First-principles data

[r²SCAN ΔSCF on r²SCAN+rVV10 geometries] silanol-terminated SiO2 (α-cristobalite, (101) face) with 4.9 single ≡Si–OH sites per nm², N atom (in a molecule with no bond to the surface; bonded to H, C and N; donating an H bond to O) of intact adsorbed 1,2,4-triazole, coverage 0.61 per nm² (remark: not checked against measurements): core-level N 1s binding-energy shift (relative to N bonded to H, C and N in gaseous triazole) = -0.06 eV, initial-state part of the N 1s shift (relative to N bonded to H, C and N in gaseous triazole) = 0.82 eV, final-state (screening) part of the N 1s shift (relative to N bonded to H, C and N in gaseous triazole) = -0.88 eV
[PBEsol ΔSCF on r²SCAN+rVV10 geometries] AlN(10-10) with 1 ML of NH2 on Al and 1 ML of H on N (1 ML = one per top-layer atom of that element), N atom (in CH5AlN; bonded to 2 H and Al; accepting 2 H bonds from N, donating an H bond to N) of the adsorbed product of the step N-AlMe2* + NH3 → N-AlMe(NH2)* + CH4 (earlier: AlMe3 monomer binds at N-H and loses Me as CH4), coverage 1.08 per nm² (remark: not checked against measurements; the product may have lower forms): XPS chemical shift of N 1s vs. N bonded to 3 H in NH3(g) = -3.78 eV
[RPBE ΔSCF on r²SCAN+rVV10 geometries] Ru(0001) surface with a 1/4 ML p(2×2) oxygen adlayer in hcp hollow sites, N atom (in C2H6NSi; bonded to 2 C and Si) of reacted SiH3(NMe2) (split into C2H7NSi (on Ru) and 2 × H (on Ru)), coverage 0.99 per nm² (remark: not checked against measurements; other products may be lower): core-level N 1s binding-energy shift (relative to N bonded to 2 C and Si in gaseous SiH3(NMe2), after adding the adsorbate-free surface's work function) = -0.63 eV
[LAK ΔSCF on r²SCAN geometries] TiN(111)/orthorhombic Hf0.5Zr0.5O2/TiN(111) stack, N atom (bonded to 6 Ti at 2.13 to 2.16 Å; 3.0 Å from the defect's centre; 3.5 Å into the electrode from the electrode's outer plane that the polarization points towards) at an N vacancy (3.5 Å into the electrode from the electrode's outer plane that the polarization points towards) in a stack (remark: atoms' shifts narrowly missed their lab check; one small model of the interface; the stack's own moments are left out): ΔE_B(N 1s) relative to the same atom in the defect-free system = 0.07 eV
[PBEsol ΔSCF on HSE06 geometries] Si3N4 on the polar faces of GaN, N atom (bonded to 1 H at 1.01 Å and 2 Si at 1.71 Å; 5.5 Å into the amorphous Si3N4 from the interface at the Ga face (0001) of GaN) in a stack (remark: atoms' shifts narrowly missed their lab check; one small model of the interface; includes this model's interface dipole): N 1s XPS peak shift toward higher binding energy from the average position inside the GaN = -0.01 eV, ΔE_B(N 1s, initial state) relative to the GaN interior mean = -1.13 eV, total minus initial-state N 1s core-level shift (both relative to the mean line inside the GaN) = 1.12 eV
[PBEsol ΔSCF on r²SCAN+rVV10 geometries] bare α-Al2O3(0001), N atom (bonded to 2 H and N, and to Al of the surface) of intact adsorbed N2H4, coverage 0.73 per nm² (remark: not checked against measurements): N 1s CLS vs. the N site with 2 H and one N as bonded neighbors in gas-phase N2H4 = 1.18 eV
[HSE06 ΔSCF] SiO2 on Si3N4, N atom (bonded to 4 Si at 1.76 to 1.98 Å; 1.9 Å from the defect's centre; 3.5 Å into the amorphous Si3N4 from the interface) at a Si dangling bond (backed by two N and one O) (charge +1; 1.9 Å into the amorphous Si3N4 from the interface) in a stack (remark: atoms' shifts narrowly missed their lab check; one small model of the interface): E_B − ⟨E_B⟩ for N 1s (average taken inside the amorphous Si3N4 without the defect) = 2.16 eV
[PBEsol ΔSCF on r²SCAN geometries] wurtzite GaN in P63mc, vacancy of N, charge +1, atom: N with 4 Ga at 1.92 to 1.98 Å, 3.2 Å from the defect (remark: such values missed their lab check): N 1s binding energy shift with respect to the pristine bulk = 0.45 eV
[HSE06 ΔSCF on r²SCAN+rVV10 geometries] hydroxylated monoclinic HfO2(001), with 7.6 bridging OH per nm², N atom (in C8H25HfN4; bonded to 2 C and Hf, and to Hf of the surface) of reacted Hf(NMe2)4 (turned into C8H25HfN4 (with H from the slab, on Hf and O)), coverage 0.95 per nm² (remark: not checked against measurements; other products may be lower): core-level shift (CLS) of N 1s referenced to the N atom with 2 C and one Hf as nearest neighbors in an isolated Hf(NMe2)4 molecule = -0.01 eV
[r²SCAN ΔSCF] MIM structure with a monoclinic HfO2(010) dielectric and TiN(001) electrodes, N atom (bonded to 5 Ti at 2.06 to 2.15 Å and 1 Y at 2.87 Å; bonded to the added Y; in the electrode's outer plane) at Y on Hf's site (2.8 Å into the monoclinic HfO2(010) from the electrode's outer plane) in a stack (remark: atoms' shifts narrowly missed their lab check; one small model of the interface; the stack has a lower, rebuilt form): ΔE_B(N 1s) relative to the same atom in the defect-free system = -0.01 eV
[r²SCAN ΔSCF on r²SCAN+rVV10 geometries] bare amorphous InGaZnO4 substrate, N atom (bonded to 2 C and Sn, and to Ga of the surface) of intact adsorbed Sn(NMe2)4, coverage 0.86 per nm² (remark: not checked against measurements; one small patch, and a learned potential made the glass): nitrogen 1s binding energy minus that of nitrogen bonded to 2 carbon atoms and one tin atom in gaseous Sn(NMe2)4 = 0.89 eV, initial-state contribution to the N 1s core-level shift relative to N bonded to 2 C and Sn in gas-phase Sn(NMe2)4 = 2.13 eV, final-state (screening) part of the N 1s shift (relative to N bonded to 2 C and Sn in gaseous Sn(NMe2)4) = -1.24 eV
[HSE06 ΔSCF] Al2O3 on (0001)-oriented Al0.25Ga0.75N, N atom (bonded to 2 Al at 1.88 to 1.90 Å and 2 Ga at 1.95 to 1.98 Å; 1.0 Å into the Al0.25Ga0.75N from the interface at the N face (000-1) of Al0.25Ga0.75N) in a stack (remark: atoms' shifts narrowly missed their lab check; one small model of the interface; the glass has partly ordered): N 1s XPS peak shift toward higher binding energy from the average position inside the Al0.25Ga0.75N = -0.10 eV
[HSE06 ΔSCF on r²SCAN geometries] beta-silicon nitride in P6_3/m, nitrogen–silicon divacancy (V_N–V_Si), charge -3, on the N site with 3 Si at 1.73 Å, atom: N with 2 Si at 1.61 to 1.62 Å, 1.9 Å from the defect (remark: such values missed their lab check): N 1s XPS chemical shift vs. the equivalent site in the defect-free crystal = -4.11 eV, N 1s XPS chemical shift vs. the mean of all nitrogen sites in the defect-free crystal = -4.01 eV
[RPBE ΔSCF on r²SCAN+rVV10 geometries] bare Mo(110) slab, N atom (in H3N2; bonded to H and N, and to 2 Mo of the surface) of the adsorbed product of the step N2H4 → NHNH2* + H* (N2H4 dissociates at a bond to H), coverage 0.89 per nm² (remark: not checked against measurements; the product may have lower forms): vacuum-referenced N 1s binding-energy shift (work function of the adsorbate-free surface added) vs. gas-phase N2H4 (N bonded to 2 H and N) = -2.22 eV
[RPBE ΔSCF on r²SCAN+rVV10 geometries] bare Ir(111) slab, N atom (bonded to N, and to Ir of the surface) of intact adsorbed N2, coverage 0.98 per nm² (remark: not checked against measurements): N 1s core-level shift (CLS) in binding energy from N bonded to N in the free N2 molecule, after addition of the adsorbate-free work function = -3.88 eV
[HSE06 ΔSCF] SiO2/Al0.25Ga0.75N structure with polar interfaces, N atom (bonded to 2 Al at 1.85 to 1.87 Å and 2 Ga at 1.91 to 1.98 Å; 0.9 Å into the Al0.25Ga0.75N from the interface at the N face (000-1) of Al0.25Ga0.75N) in a stack (remark: atoms' shifts narrowly missed their lab check; one small model of the interface): N 1s XPS peak shift toward higher binding energy from the average position inside the Al0.25Ga0.75N = -0.23 eV